According to MS0, MnFe7N2 (I4/mmm, tetragonal) (remark: not the ground state) has a density of states within about 0.2 eV of the Fermi level of 0.523 states/eV per atom, a spin polarisation near the Fermi level of -52.61 % and a largest spin moment on one atom of 3.218 μB.
According to DFT-PBEsol, Zr2RuIn (P4/mmm, tetragonal) (on the lattice of Zr2FeIn) has a density of states within about 0.2 eV of the Fermi level of 0.795 states/eV per atom.
According to hybrid DFT (HSE06), WC-type NbN (+2.4% shear strain between [11-20] and [0001]) has a density of states within about 0.2 eV of the Fermi level of 0.032 states/eV per atom, an energy relative to the unstrained cell of 4.733 meV/atom and a shear stress of 5.920 GPa.
At the vdW-DF3-opt1 level, Pt2CoAl3 (P4/mmm, tetragonal) (+1.5% uniaxial strain along [110]) shows a density of states within about 0.2 eV of the Fermi level of 0.602 states/eV per atom.
At the SG4 level, Lu2Ni2GeSi (P-6m2) shows a density of states within about 0.2 eV of the Fermi level of 0.539 states/eV per atom.
At the DFT (r2SCAN) level, Pb2Si3 (C2/m, monoclinic) shows a density of states within about 0.2 eV of the Fermi level of 0.067 states/eV per atom.
According to r2SCAN+rVV10, NiPTe (P3m1, trigonal) has a density of states within about 0.2 eV of the Fermi level of 0.369 states/eV per atom and a mean Fermi velocity of 7.819 10⁵ m/s.
According to HSE03, SrMgAgSn2 (I-4m2, tetragonal) (+1.5% uniaxial strain along [001]) has a density of states within about 0.2 eV of the Fermi level of 0.206 states/eV per atom, an energy relative to the unstrained cell of 1.481 meV/atom and a uniaxial stress, positive in tension of 1.141 GPa.
At the LDA+SOC level, Ti4WCo3 (P4/mmm, tetragonal) shows a density of states within about 0.2 eV of the Fermi level of 0.987 states/eV per atom.
According to DFT-PBEsol, SrCo2Ge2 (I4/mmm, tetragonal) has a density of states within about 0.2 eV of the Fermi level of 0.475 states/eV per atom.
At the OFR2 level, YRhCuZn (F-43m, cubic) shows a density of states within about 0.2 eV of the Fermi level of 0.568 states/eV per atom and a mean Fermi velocity of 5.596 10⁵ m/s.
At the LAK level, AgRuGa (Pmmm, orthorhombic) shows a density of states within about 0.2 eV of the Fermi level of 0.484 states/eV per atom.
According to DFT (r2SCAN), CuAl (P4/mmm, tetragonal) has a density of states within about 0.2 eV of the Fermi level of 0.270 states/eV per atom and a mean Fermi velocity of 8.983 10⁵ m/s.
At the hybrid DFT (HSE06) level, Rh2Co3Ni (C2/m, monoclinic) (+2% uniaxial strain along [001], other dimensions held) shows a density of states within about 0.2 eV of the Fermi level of 0.305 states/eV per atom, a spin polarisation near the Fermi level of -14.29 % and a largest spin moment on one atom of 2.327 μB.
At the hybrid DFT (HSE06) level, TiGeSi (F222, orthorhombic) shows a density of states within about 0.2 eV of the Fermi level of 0.280 states/eV per atom.
At the LAK level, TiTaV2Ge2 (P4mm, tetragonal) shows a density of states within about 0.2 eV of the Fermi level of 0.382 states/eV per atom.
At the r2SCAN+rVV10+SOC level, YNiB2 (Amm2) shows a density of states within about 0.2 eV of the Fermi level of 0.573 states/eV per atom and a mean Fermi velocity of 2.832 10⁵ m/s.
At the SG4 level, Sc2ZnAl (P4/mmm, tetragonal) (+1% biaxial strain in the (110) plane) shows a density of states within about 0.2 eV of the Fermi level of 0.634 states/eV per atom, a mean Fermi velocity of 3.517 10⁵ m/s, an energy relative to the unstrained cell of 2.050 meV/atom and a mean in-plane stress, positive in tension of 1.852 GPa.
At the optB88-vdW level, ZrFe5 (F-43m, cubic) (at 5 GPa) shows a density of states within about 0.2 eV of the Fermi level of 0.992 states/eV per atom, a spin polarisation near the Fermi level of -28.75 % and a largest spin moment on one atom of 2.764 μB.
According to DFT (LDA), alpha-TiAu (+1.6% uniaxial strain along [001]) has a density of states within about 0.2 eV of the Fermi level of 0.538 states/eV per atom and a mean Fermi velocity of 4.232 10⁵ m/s.
At the HISS+SOC level, 1T-SiTe2 (+2% uniaxial strain along [11-20], other dimensions held) (remark: doubtful) shows a density of states within about 0.2 eV of the Fermi level of 0.269 states/eV per atom.
At the DFT (r2SCAN) level, L10 PdCd shows a density of states within about 0.2 eV of the Fermi level of 0.253 states/eV per atom, a mean Fermi velocity of 10.97 10⁵ m/s, a Drude plasma energy (mean over directions) of 7.200 eV, a Drude plasma energy (in the basal plane) of 6.339 eV, a Drude plasma energy (along c) of 8.670 eV and a resistivity times mean free path, ρλ (mean over directions) of 11.72 10⁻¹⁶ Ω m².
At the hybrid DFT (HSE06) level, MoNiCu2 (P4mm) shows a density of states within about 0.2 eV of the Fermi level of 0.504 states/eV per atom, a mean Fermi velocity of 4.604 10⁵ m/s, a shear modulus (Hill average) of 73.95 GPa, a Young's modulus (Hill average) of 195.4 GPa, an elastic constant C11 of 346.0 GPa and an elastic constant C12 of 92.46 GPa.
According to LAK, ZrMoZn4 (F-43m) has a density of states within about 0.2 eV of the Fermi level of 0.392 states/eV per atom.